DD-PBE0 on HSE06 geometries run on diamond cubic Si (space group Fd-3m), vacancy of Si, charge +1, spin 1/2, about D2d symmetry, nucleus: Si with 4 Si at 2.35 to 2.41 Å, 2.39 Å from the atom with the most spin, mean of 4 alike (remark: the ground state is unsure; may not be the lowest state of this charge; not fully relaxed; not the lowest state that a search found; the isotropic part lacks core polarization) finished: ²⁹Si isotropic hf coupling (Axx + Ayy + Azz)/3 = 2.71 MHz, ²⁹Si dipolar hyperfine coupling T (A∥ = a_iso + 2T) = 0.59 MHz